Computed values

r2SCAN+rVV10 gives the reaction InMe3 → InCH3* + CH3* + CH3* (in which further bonds part too; InMe3 = trimethylindium) on bare Mo(110) (1.12 nm² cell) (remark: not checked against measurements; other bonds change too) a reaction energy from the separated reactants to the adsorbed products of -4.39 eV. RPBE//rev-vdW-DF2 predicts that the O-transfer step from adsorbed CH₂C(C)C(C)CH₂O to the Ru(0001) surface, CH₂C(C)C(C)CH₂O* → CH₂C(C)C(C)CH₂* + O* (remark: not checked against measurements) has a Δ_rE for separately adsorbed species of -1.18 eV.